crystal  space group  system  theory  remark  result
B3Si  Imma  Be substituting for B (site 1 of 4), 1 in 48  mBEEF  -  total spin magnetic moment of the cell 0.998 μB; highest spin magnetic moment among all atomic sites 0.099 μB
RhTeBr  -  point defect O_Br in a sheet, 1 in 12  r2SCAN+D3(BJ)  -  total spin magnetic moment of the cell 1 μB; highest spin magnetic moment among all atomic sites 0.465 μB
NaCuZr2F11  P-1  neutral F vacancy (site 1 of 6), 30-atom cell  r2SCAN+rVV10  doubtful  total spin magnetic moment of the cell 0.386 μB; highest spin magnetic moment among all atomic sites 0.597 μB
InAsO₄ (indium arsenate)  Cmcm  neutral point defect V_In, 36-atom cell  rMS-RPBEl  -  total spin magnetic moment of the cell 3 μB; highest spin magnetic moment among all atomic sites 0.643 μB
ScCd3InO6  R3m  Zn substituting for In, 1 in 4  r²SCAN  doubtful: the moment doesn't fit the electron count, so bands are partly filled on this k-mesh  total spin magnetic moment of the cell 0.880 μB; highest spin magnetic moment among all atomic sites 0.091 μB
uranium tungsten boride UWB₄  Cmmm  point defect Sr_U, 1 in 4  HSE06  doubtful  total spin magnetic moment of the cell 5.502 μB
NiAs-type magnesium telluride  P6₃/mmc  point defect Ta_Mg, 1 in 36  PBEsol  doubtful: the moment doesn't fit the electron count, so bands are partly filled on this k-mesh  total spin magnetic moment of the cell 2.5 μB; highest spin magnetic moment among all atomic sites 1.522 μB
HgSrAs₂O₇  P-1  point defect Ag_Hg, 1 in 4  r²SCAN  -  total spin magnetic moment of the cell 1 μB; highest spin magnetic moment among all atomic sites 0.502 μB
magnesium vanadium oxide Mg₅VO₆  C2/m  point defect S_O (site 2 of 2), 1 in 18  PBEsol  -  total spin magnetic moment of the cell 9 μB; highest spin magnetic moment among all atomic sites 2.298 μB
akimotoite (magnesium metasilicate)  R-3  point defect In_Si, 1 in 8  r2SCAN+D3(BJ)-ATM  -  total spin magnetic moment of the cell 1 μB; highest spin magnetic moment among all atomic sites 0.091 μB
PbC₄O₄ (lead squarate)  I4₁/amd  neutral point defect V_C (2-fold site), 36-atom cell  mBEEF  -  total spin magnetic moment of the cell 2 μB; highest spin magnetic moment among all atomic sites 0.832 μB
WO₃ (tungsten trioxide)  Pm-3m  point defect Cu_W, 1 in 8  PBEsol  doubtful: the moment doesn't fit the electron count, so bands are partly filled on this k-mesh  total spin magnetic moment of the cell 1.815 μB; highest spin magnetic moment among all atomic sites 0.124 μB
ZrGeO₄ (zirconium germanate)  C2/c  point defect Be_Ge, 1 in 4  vdW-DF2  -  total spin magnetic moment of the cell 2.001 μB; highest spin magnetic moment among all atomic sites 0.495 μB
Sr₃BSbO₃  P6₃/mmc  point defect Sn_Sb, 1 in 6  r²SCAN  -  total spin magnetic moment of the cell 1 μB; highest spin magnetic moment among all atomic sites 0.452 μB
NaAsS₂  Cc  point defect Cl_S (4-fold site), 1 in 16  PBEsol  doubtful: the moment doesn't fit the electron count, so bands are partly filled on this k-mesh  total spin magnetic moment of the cell 0.777 μB; highest spin magnetic moment among all atomic sites 0.188 μB
BaP₂O₄H₄  Ccce  neutral point defect V_H, 44-atom cell  r2SCAN+D3(BJ)  -  total spin magnetic moment of the cell 1 μB; highest spin magnetic moment among all atomic sites 0.113 μB
Mg₅SSe₄  Immm  point defect Sb_S, 1 in 7  r²SCAN  -  total spin magnetic moment of the cell 1 μB; highest spin magnetic moment among all atomic sites 0.359 μB
Fe-Pt-Ni compound FePt₂Ni  P4/mmm  point defect Cd_Ni, 1 in 8  PBEsol  doubtful  total spin magnetic moment of the cell 36.4 μB
magnesium lead tin telluride MgPbSn₂Te₄  P2/m  point defect Bi_Pb, 1 in 4  HSE12  doubtful  total spin magnetic moment of the cell 1 μB; highest spin magnetic moment among all atomic sites 0.290 μB
Sr₂SiS₄  P2₁/m  point defect Bi_S (site 2 of 3), 1 in 16  r²SCAN  -  total spin magnetic moment of the cell 1 μB; highest spin magnetic moment among all atomic sites 0.277 μB
RbK2Cu3As2  R-3m  Ge substituting for As, 1 in 8  r2SCAN+D3(BJ)-ATM  -  total spin magnetic moment of the cell 1 μB; highest spin magnetic moment among all atomic sites 0.169 μB
thortveitite-type scandium disilicate  -  point defect Pb_Sc, 16.7% Pb  PBEsol  -  total spin magnetic moment of the cell 1 μB; highest spin magnetic moment among all atomic sites 0.151 μB
magnesium beryllium zinc oxide MgBeZn₂O₄  I-42m  neutral point defect V_Zn, 40-atom cell  rMS-RPBEl  -  total spin magnetic moment of the cell 2 μB; highest spin magnetic moment among all atomic sites 0.301 μB
2H-tungsten disulfide  P6₃/mmc  point defect Cd_W, 1 in 8  r²SCAN  doubtful: the moment doesn't fit the electron count, so bands are partly filled on this k-mesh  total spin magnetic moment of the cell 0.837 μB; highest spin magnetic moment among all atomic sites 0.095 μB